Simulation summary

- Hf$_2$TlC MAX phase: r2SCAN meta-GGA near-Fermi-level density of states (DOS, window half-width ≈ 0.2 eV) 0.230 states/eV per atom
- Ca1 Co1 P2 Rh1 in I-4m2, under biaxial strain of +1.5% in the (100) plane: r2SCAN meta-GGA near-Fermi-level density of states (DOS, window half-width ≈ 0.2 eV) 0.467 states/eV per atom, spin polarization near the Fermi level 28.89 %, largest local spin magnetic moment μ$_{spin}$ 1.000 μB
- Ni7 Ti1 in P-6m2: MS-B86bl near-Fermi-level density of states (DOS, window half-width ≈ 0.2 eV) 1.177 states/eV per atom, spin polarization near the Fermi level -64.06 %, largest local spin magnetic moment μ$_{spin}$ 0.614 μB
- titanium trichloride, two-dimensional (2D) nanosheet: DFT-LDA near-Fermi-level density of states (DOS, window half-width ≈ 0.2 eV) 0.888 states/eV per atom, spin polarization near the Fermi level 99.89 %, largest local spin magnetic moment μ$_{spin}$ 0.775 μB
- Ir1 Ni1 Si1 in P4/nmm, pressurized to 6 GPa: r2SCAN meta-GGA near-Fermi-level density of states (DOS, window half-width ≈ 0.2 eV) 0.742 states/eV per atom
- Al2 C3 V5 in R-3m, under +4.5% shear between [1-100] and [11-20]: HISS near-Fermi-level density of states (DOS, window half-width ≈ 0.2 eV) 0.342 states/eV per atom
- Pt2 S1 Se5 Ti1 in P3m1, under biaxial strain of +1% in the (0001) plane: DFT-LDA near-Fermi-level density of states (DOS, window half-width ≈ 0.2 eV) 0.236 states/eV per atom
- In1 Lu4 Pd5 in P4/mmm: DFT (PBEsol) near-Fermi-level density of states (DOS, window half-width ≈ 0.2 eV) 0.565 states/eV per atom, G$_H$ 44.74 GPa, isotropic Young's modulus in the Voigt–Reuss–Hill (VRH) scheme 118.9 GPa, elastic constant C$_{11}$ 166.7 GPa, elastic constant C$_{12}$ 90.43 GPa, elastic constant C$_{13}$ 87.28 GPa
- Fe1 Ni1 Se1 in P-3m1, at the lattice parameters of FeNiTe: rev-vdW-DF2 near-Fermi-level density of states (DOS, window half-width ≈ 0.2 eV) 0.757 states/eV per atom, spin polarization near the Fermi level -7.75 %, largest local spin magnetic moment μ$_{spin}$ 2.534 μB, orbital magnetic moment of the most magnetic element 0.053 μB
- In1 Pd6 Te1 in P4/mmm: DFT (PBEsol) near-Fermi-level density of states (DOS, window half-width ≈ 0.2 eV) 0.537 states/eV per atom
- NbSnS3Se in P3m1, on the lattice of NbPtS3Se: rVV10 near-Fermi-level density of states (DOS, window half-width ≈ 0.2 eV) 0.374 states/eV per atom
- Co1 Nb3 Zr1 in R3m: HSE06 hybrid DFT near-Fermi-level density of states (DOS, window half-width ≈ 0.2 eV) 0.522 states/eV per atom
- Fe2 Ga1 La1 in P6$_3$/mmc: HSE06 hybrid DFT near-Fermi-level density of states (DOS, window half-width ≈ 0.2 eV) 0.650 states/eV per atom, spin polarization near the Fermi level -33.96 %, largest local spin magnetic moment μ$_{spin}$ 2.659 μB
- Zr3O in P6322, +0.5% biaxial strain in the (0001) plane: optB86b-vdW near-Fermi-level density of states (DOS, window half-width ≈ 0.2 eV) 0.717 states/eV per atom
- Al1 Cd1 Pd2 Sr1 in I-4m2, at the lattice parameters of SrPd$_2$GaAl: HSE06 hybrid DFT near-Fermi-level density of states (DOS, window half-width ≈ 0.2 eV) 0.362 states/eV per atom, G$_H$ 19.24 GPa, isotropic Young's modulus in the Voigt–Reuss–Hill (VRH) scheme 54.08 GPa, elastic constant C$_{11}$ 110.5 GPa, elastic constant C$_{12}$ 74.28 GPa, elastic constant C$_{13}$ 96.43 GPa
- Ag1 Li5 Se4 in C2/m: SCAN near-Fermi-level density of states (DOS, window half-width ≈ 0.2 eV) 0.113 states/eV per atom